Calculated properties

| Formula | Symmetry | System | Method | Remark | Result |
|---|---|---|---|---|---|
| a shorted capacitor of polar (Pca21) Hf0.5Zr0.5O2 (001) between Ta-ended TaN(111) electrodes | - | 8 cation planes thick, ordered alloy, rock-salt TaN strained to fit the film, abrupt single-domain model, polarization counted from cubic fluorite | PBEsol on r2SCAN+rVV10 geometries | the same calculation in r2SCAN+rVV10 missed its lab check; an electrode reconstructed; includes any change in the interface's bonding | switching-induced shift of the electron injection barrier (P away from minus toward the electrode) -0.76 eV |
| Ni at the Ir/TaN coincidence phase boundary, (111) plane of Ir against the Ta-terminated (0001) plane of WC-type TaN | - | solute at its lowest-energy site, one per 1.02 nm², with TaN strained 2.7% and 2.7% to fit a 16:13 surface-cell match at 13.9° rotation | r²SCAN | an idealized interface, with no sites tried inside the TaN | r$_{min}$(Ni–Ta) measured from the solute 2.46 Å; r$_{min}$(Ni–Ir) measured from the solute 2.57 Å; Bader charge of the nickel solute 0.07 e; Hirshfeld-partitioned magnetic moment of solute Ni 0.00 μB; atomic volume of the Ni solute (Voronoi) 14.0 Å3 |
| zinc-blende SiGe | - | defect pair of phosphorus replacing germanium and gallium replacing silicon, an ordered alloy, charge 0, C3v symmetry, local vibrational mode: the 4th highest of 4, 2-fold degenerate, in a phonon gap | r²SCAN | - | KE(defect P)/KE(mode) 0.18; squared amplitude of the normalized mass-weighted eigenvector on a nearby Ge atom (larger value of 2 such atoms) 0.05; fraction of the mode's kinetic energy on a nearby Ge atom (smaller contribution of 2 such atoms) 0.05; fraction of the mode's kinetic energy on a Si atom 2.33 Å from the defect's P atom (largest fraction among 3 such atoms) 0.04; 2nd largest fractional contribution to the mode kinetic energy among the 3 Si neighbours 2.33 Å away from the P of the defect 0.04; mode KE fraction on one Si at 2.33 Å from defect P (3rd highest of 3 values) 0.04 |
| rock-salt PbSe | Fm$\bar{3}$m | manganese replacing lead, each chemical potential set to the energy per atom of the pure element | rev-vdW-DF2 with HSE06 band edges | not checked against measurements | formation energy with the Fermi level at midgap 0.56 eV; thermodynamically stable charge state at E$_F$ = E$_{VBM}$ + E$_g$/2 0.00 e |
| bare Pt(111) | - | reaction SiH2Cl* → SiH2* + Cl* (further dissociation; following SiH2Cl2 → SiH2Cl* + Cl*; the grafted Si is bonded to one Pt of the surface), 1.07 nm² cell | r2SCAN+rVV10 | not checked against measurements; its electronic state is in doubt | ΔE$_{rxn}$ 0.06 eV; ΔE to the best-site product found -0.05 eV |
| CdTe (F-43m) with Br on 3.12% of the Te sites (4.5×10²⁰ cm⁻³) | - | periodic array of neutral dopants, at the undoped r2SCAN+rVV10 lattice, no spin-orbit coupling | TASK on r2SCAN geometries | not checked against measurements | Fermi velocity relative to that of the undoped band, corrected for supercell zone folding 0.98; spectral weight retained by the unfolded band at E$_F$ 89 %; Br character of the band at the Fermi surface 2.1 %; contribution of the replaced host atom to the band at the Fermi surface before doping 1.5 % |
| a-GaZnO (Ga:Zn = 1:2) | - | O atom (neighbours Ga at 1.84 Å (which has 4 O), Zn at 1.91 Å (3 O), Zn at 1.92 Å (4 O); 3.41 Å from the defect) at an O vacancy (charge +2; the missing O was bonded to 1 Ga and 3 Zn; nearest metals Zn at 2.3 Å, Zn at 2.8 Å, Zn at 3.3 Å, Zn at 3.3 Å and Zn at 3.6 Å) | r2SCAN ΔSCF | not checked against measurements; a learned potential made the glass; includes a lasting rearrangement of the glass; without the cell's charged background, about 0.2 eV higher per unit of positive charge | E$_B$(O 1s) − ⟨E$_B$(O 1s, defect-free film)⟩ 0.27 eV |
| amorphous In-Ga oxide (In:Ga = 3:1) | - | O atom (bonded to 3 In and 1 Ga; to 2 In and 1 Ga without the defect; 3.65 Å from the defect) at an O vacancy holding two H (charge +2; as one H on metal and a hydroxyl; the missing O was bonded to 3 In and 1 Ga; nearest metals In at 2.1 Å, Ga at 2.2 Å, In at 2.2 Å, In at 2.5 Å and In at 3.4 Å) | LAK on r2SCAN geometries | such values missed their lab check; a learned potential made the glass | electric quadrupole coupling constant C_Q of the O-17 nucleus -2.89 MHz |